monoclinic HfZrO4 (001) [ferroelectric hafnia (100)]/trigonal La2O2Se (0001) junction
functional: r2SCAN+rVV10
work of separation: 1.69 J/m²
shortest distance across: 2.12 Å
interface dipole: 1.59 eV

Mo0.75W0.25Te2/In2Se3-oct vdW heterojunction
functional: HSE06 with r2SCAN's spin-orbit shift
remark: unreliable, as it has next to no gap
calculated lower sheet's gap: 1.50 eV
calculated upper sheet's gap: 1.33 eV

Ca (111)/KCl (001) interface
functional: r2SCAN+rVV10 with HSE06 band edges
electron barrier: 1.14 eV

Ir (111)/corundum-structured In2O3 (01−12) interface
functional: r2SCAN+rVV10
spacing: 2.12 Å

orthorhombic Ni2Ge (001)/cubic BaO (100) junction
functional: r2SCAN+rVV10
remark: this method failed a lab check: work of separation
work of separation: 1.56 J/m²

amorphous SiO2/HfO2 with a mixed-oxide dipole layer (75% Mg, 25% Po)
functional: r2SCAN meta-GGA
remark: a learned potential made the glass
added thickness: 1.87 Å
energy per cation from its crystalline oxide: 0.017 eV

PbO/HfS2 vdW heterojunction
functional: r2SCAN+rVV10 with HSE06 band edges
remark: unreliable, as it has next to no gap; this method failed a lab check: barrier for holes
hole barrier from the lower sheet into the upper: -1.14 eV

F-43m GaN(110) on I4/m Ga2Te5(101)
functional: r2SCAN+rVV10 with HSE06 band edges
valence offset (film less substrate): -1.05 eV
conduction offset (film less substrate): 0.459 eV

cubic TiCoSb (110) deposited on cubic BaSnO3 (110), coincidence cell 3
functional: r2SCAN+rVV10 with HSE06 band edges
valence offset (film less substrate): 2.81 eV
conduction offset (film less substrate): 1.62 eV

Fm-3m ThO2(111) on F-43m GaAs(111)A, fit 3
functional: r2SCAN+rVV10
work of separation: 1.30 J/m²
shortest distance across: 2.00 Å
interface dipole: -1.27 eV

rhombohedral RbTbSe2 (0001) deposited on trigonal ZrS2 (0001)
functional: r2SCAN+rVV10 with HSE06 band edges
remark: 4f levels left out
valence offset (film less substrate): 1.42 eV
conduction offset (film less substrate): 2.29 eV

hexagonal MoS2 (0001) deposited on cubic RbI (100)
functional: r2SCAN+rVV10 with HSE06 band edges
valence offset (film less substrate): 0.277 eV
conduction offset (film less substrate): -2.88 eV

InAlAs2 (110) contacted by Pd
functional: r2SCAN with HSE06 band edges
remark: this method failed a lab check: a barrier's change between two contacts on one III–V crystal; this method failed a lab check: a barrier's change between two nitrides or other such compounds on Si or Ge
electron barrier: 0.626 eV
hole barrier: 0.734 eV

monolayer GeS in contact with Pt (111)
functional: r2SCAN+rVV10
remark: the sheet didn't stay whole
unrelaxed work of separation: 2.47 J/m²
spacing: 2.08 Å
work function of the contact: 5.85 eV
change of vacuum level on adding the sheet: -1.28 eV

Fm-3m ZrN(100) on F-43m InSb(100)
functional: r2SCAN+rVV10 with HSE06 band edges
remark: this method failed a lab check: a barrier's change between two metals on one substrate
electron barrier: -0.0741 eV
hole barrier: 0.163 eV

tetragonal NaMgAs (001) deposited on trigonal Te (10-10)
functional: r2SCAN+rVV10 with HSE06 band edges
valence offset (film less substrate): -0.298 eV
conduction offset (film less substrate): 1.05 eV